{"formula": "marcasite FeS₂", "xc": "HSE06", "ε∞": 10.4, "refractive index": 3.23, "birefringence magnitude": 0.361, "normal-incidence reflectance below the band gap": 0.278, "optical polarizability [Å³ per formula unit]": 7.32, "observed": "FeS2 (Pa-3): electronic permittivity 19.8 (298 K), refractive index 3.07"}
{"formula": "TlCl", "sg": "#63", "xc": "r2SCAN and r2SCAN+rVV10", "ε∞": 4.76, "lattice contribution to the static dielectric constant": 14.7, "refractive index": 2.18, "birefringence magnitude": 0.145, "normal-incidence reflectance below the band gap": 0.138, "optical polarizability [Å³ per formula unit]": 7.80, "observed": "TlCl (CsCl type, Pm-3m): electronic permittivity 5.1 (infrared reflectivity oscillator fit); TlCl (Pm-3m): refractive index 2.25 (at 600 nm)"}
{"formula": "Zn₂Pd₃O₈", "sg": "#12", "xc": "r2SCAN", "ε∞": 7.98, "lattice contribution to the static dielectric constant": 5.13, "refractive index": 2.82, "birefringence magnitude": 0.584, "normal-incidence reflectance below the band gap": 0.228, "optical polarizability [Å³ per formula unit]": 24.4}
{"formula": "RbFe(HPO₃)₂", "sg": "#186", "xc": "r2SCAN+U and HSE06", "ε∞": 2.81, "lattice contribution to the static dielectric constant": 4.58, "refractive index": 1.68, "birefringence magnitude": 0.141, "normal-incidence reflectance below the band gap": 0.064, "optical polarizability [Å³ per formula unit]": 14.2}
{"formula": "Al₄CON₂", "sg": "#121", "xc": "r2SCAN", "ε∞": 4.62, "lattice contribution to the static dielectric constant": 4.56, "refractive index": 2.15, "birefringence magnitude": 0.014, "normal-incidence reflectance below the band gap": 0.133, "optical polarizability [Å³ per formula unit]": 11.3}
{"formula": "BaCa(CO₃)₂", "sg": "#150", "xc": "r2SCAN", "ε∞": 2.69, "lattice contribution to the static dielectric constant": 4.89, "refractive index": 1.64, "birefringence magnitude": 0.147, "normal-incidence reflectance below the band gap": 0.059, "optical polarizability [Å³ per formula unit]": 11.5, "observed": "refractive index 1.672 (paralstonite, at 589 nm, in the basal plane)"}
{"formula": "CaYAl₃O₇", "sg": "#35", "xc": "HSE06", "ε∞": 2.97, "refractive index": 1.72, "birefringence magnitude": 0.027, "normal-incidence reflectance below the band gap": 0.070, "optical polarizability [Å³ per formula unit]": 14.1}
{"formula": "Zn₂HfO₄", "sg": "#12", "xc": "r2SCAN", "ε∞": 3.90, "lattice contribution to the static dielectric constant": 11.5, "refractive index": 1.97, "birefringence magnitude": 0.085, "normal-incidence reflectance below the band gap": 0.107, "optical polarizability [Å³ per formula unit]": 10.4}
{"formula": "Cs₃MnF₇", "sg": "#127", "xc": "HSE06", "ε∞": 2.34, "refractive index": 1.53, "birefringence magnitude": 0.016, "normal-incidence reflectance below the band gap": 0.044, "optical polarizability [Å³ per formula unit]": 16.0}
{"formula": "BaAg₂SnSe₂S₂", "sg": "#5", "xc": "r2SCAN and r2SCAN+rVV10", "ε∞": 6.66, "lattice contribution to the static dielectric constant": 5.50, "refractive index": 2.58, "birefringence magnitude": 0.265, "normal-incidence reflectance below the band gap": 0.195, "optical polarizability [Å³ per formula unit]": 32.7}
{"formula": "Ag2SiF6", "sg": "C2/m", "xc": "HSE06", "ε∞": 2.30, "refractive index": 1.52, "birefringence magnitude": 0.022, "normal-incidence reflectance below the band gap": 0.042, "optical polarizability [Å³ per formula unit]": 8.43}
{"formula": "MnPd₂O₆", "sg": "#162", "xc": "r2SCAN+rVV10 and HSE06", "ε∞": 7.83, "lattice contribution to the static dielectric constant": 4.98, "refractive index": 2.80, "birefringence magnitude": 1.329, "normal-incidence reflectance below the band gap": 0.224, "optical polarizability [Å³ per formula unit]": 16.3}
{"formula": "Cs₂PtC₂", "sg": "#164", "xc": "HSE06", "ε∞": 5.26, "refractive index": 2.29, "birefringence magnitude": 1.080, "normal-incidence reflectance below the band gap": 0.154, "optical polarizability [Å³ per formula unit]": 20.5}
{"formula": "rock-salt CsF", "sg": "#225", "xc": "HSE06", "ε∞": 2.22, "refractive index": 1.49, "birefringence magnitude": 0.000, "normal-incidence reflectance below the band gap": 0.039, "optical polarizability [Å³ per formula unit]": 3.75, "observed": "electronic permittivity 2.16, refractive index 1.478 (cubic, at 589 nm, 298 K)"}
{"formula": "Na₃ErCl₆", "sg": "#14", "xc": "HSE06", "ε∞": 2.65, "refractive index": 1.63, "birefringence magnitude": 0.008, "normal-incidence reflectance below the band gap": 0.057, "optical polarizability [Å³ per formula unit]": 20.3}
{"formula": "AgAlGeSe₄", "sg": "#82", "xc": "r2SCAN and r2SCAN+rVV10", "ε∞": 6.60, "lattice contribution to the static dielectric constant": 2.37, "refractive index": 2.57, "birefringence magnitude": 0.032, "normal-incidence reflectance below the band gap": 0.193, "optical polarizability [Å³ per formula unit]": 27.7}
{"formula": "BaAgNbSe₄", "sg": "#11", "xc": "r2SCAN and r2SCAN+rVV10", "remark": "has imaginary modes", "ε∞": 6.57, "refractive index": 2.56, "birefringence magnitude": 0.187, "normal-incidence reflectance below the band gap": 0.192, "optical polarizability [Å³ per formula unit]": 31.1, "highest polar longitudinal optical phonon frequency [cm-1]": 351}
{"formula": "RbAu(SO₄)₂", "sg": "#2", "xc": "r2SCAN", "ε∞": 3.11, "lattice contribution to the static dielectric constant": 3.01, "refractive index": 1.76, "birefringence magnitude": 0.410, "normal-incidence reflectance below the band gap": 0.076, "optical polarizability [Å³ per formula unit]": 17.5}
{"formula": "Sc4V2O9", "sg": "P-3c1", "xc": "HSE06", "ε∞": 4.42, "refractive index": 2.10, "birefringence magnitude": 0.072, "normal-incidence reflectance below the band gap": 0.126, "optical polarizability [Å³ per formula unit]": 21.3}
{"formula": "MgIn₂SnO₆", "sg": "#146", "xc": "r2SCAN", "ε∞": 4.02, "lattice contribution to the static dielectric constant": 7.17, "refractive index": 2.00, "birefringence magnitude": 0.050, "normal-incidence reflectance below the band gap": 0.112, "optical polarizability [Å³ per formula unit]": 14.3}
{"formula": "AgInF₄", "sg": "#14", "xc": "HSE06", "ε∞": 2.44, "refractive index": 1.56, "birefringence magnitude": 0.029, "normal-incidence reflectance below the band gap": 0.048, "optical polarizability [Å³ per formula unit]": 6.81}
{"formula": "Ba₂PdF₆", "sg": "#64", "xc": "r2SCAN", "ε∞": 2.48, "lattice contribution to the static dielectric constant": 4.42, "refractive index": 1.57, "birefringence magnitude": 0.027, "normal-incidence reflectance below the band gap": 0.050, "optical polarizability [Å³ per formula unit]": 12.9}
{"formula": "Sr₂PO₃N", "sg": "#62", "xc": "r2SCAN", "remark": "has imaginary modes", "ε∞": 3.34, "refractive index": 1.83, "birefringence magnitude": 0.032, "normal-incidence reflectance below the band gap": 0.086, "optical polarizability [Å³ per formula unit]": 10.2, "highest polar longitudinal optical phonon frequency [cm-1]": 1141}
{"formula": "AgB₂O₄", "sg": "#122", "xc": "HSE06", "ε∞": 4.04, "refractive index": 2.01, "birefringence magnitude": 0.070, "normal-incidence reflectance below the band gap": 0.113, "optical polarizability [Å³ per formula unit]": 8.28}
{"formula": "Ba₅SeS₄", "sg": "#71", "xc": "HSE06", "ε∞": 4.36, "refractive index": 2.09, "birefringence magnitude": 0.000, "normal-incidence reflectance below the band gap": 0.124, "optical polarizability [Å³ per formula unit]": 42.0}
{"formula": "LiInW2O8", "sg": "C2/c", "xc": "HSE06", "ε∞": 4.14, "refractive index": 2.03, "birefringence magnitude": 0.135, "normal-incidence reflectance below the band gap": 0.116, "optical polarizability [Å³ per formula unit]": 16.9}
{"formula": "BiInTa2O8", "sg": "P-1", "xc": "HSE06", "ε∞": 4.90, "refractive index": 2.21, "birefringence magnitude": 0.078, "normal-incidence reflectance below the band gap": 0.143, "optical polarizability [Å³ per formula unit]": 20.7}
{"formula": "CaBeB2O5", "sg": "P21/c", "xc": "r2SCAN", "ε∞": 2.92, "lattice contribution to the static dielectric constant": 6.50, "refractive index": 1.71, "birefringence magnitude": 0.029, "normal-incidence reflectance below the band gap": 0.068, "optical polarizability [Å³ per formula unit]": 7.61}
{"formula": "Ca₅P₃F", "sg": "#193", "xc": "HSE06", "ε∞": 7.09, "refractive index": 2.66, "birefringence magnitude": 0.162, "normal-incidence reflectance below the band gap": 0.206, "optical polarizability [Å³ per formula unit]": 30.6}
{"formula": "AlGeO3", "sg": "P-31m", "xc": "r2SCAN", "ε∞": 3.30, "lattice contribution to the static dielectric constant": 4.56, "refractive index": 1.82, "birefringence magnitude": 0.091, "normal-incidence reflectance below the band gap": 0.084, "optical polarizability [Å³ per formula unit]": 6.04}
{"formula": "CdZn4Se5", "sg": "P3m1", "xc": "r2SCAN", "ε∞": 6.37, "lattice contribution to the static dielectric constant": 3.13, "refractive index": 2.52, "birefringence magnitude": 0.038, "normal-incidence reflectance below the band gap": 0.187, "optical polarizability [Å³ per formula unit]": 36.6}
{"formula": "SnI2", "sg": "C2/m", "xc": "HSE06", "ε∞": 7.13, "refractive index": 2.67, "birefringence magnitude": 0.273, "normal-incidence reflectance below the band gap": 0.207, "optical polarizability [Å³ per formula unit]": 18.4}